{"formula": "β-Si₃N₄(0001) termination carrying 6.0 NH₂ + 6.0 NH per nm²", "case": "Ni atom (in C3NiO3; bonded to 3 C, and to N of the surface) of the adsorbed product of the step Ni(CO)4 → Ni(CO)3* + CO, θ = 0.67 nm⁻²", "xc": "PBEsol ΔSCF on r2SCAN+rVV10 geometries", "remark": "not checked against measurements; the product may have lower forms; less sure for a transition metal in a compound", "Ni 2p3/2 core-level shift with respect to Ni bound to 4 C atoms in gaseous Ni(CO)₄ [eV]": -3.09}